Calculated properties

PbSiGe2 in P3m1, (11-20) surface, 6.2 Å film
functional: optB88-vdW
work function Φ: 4.03 eV

hexagonal Hf$_5$Ga$_3$ in P6$_3$/mcm, no. 193, neutral Hf vacancy (8-fold site), 32-site supercell
functional: GGA-PBE
remark: doubtful: the average over energy may be far from the value at the Fermi level itself, and can even change the other way
average DOS within approximately ±0.4 eV of the Fermi level: 0.745 states/eV per atom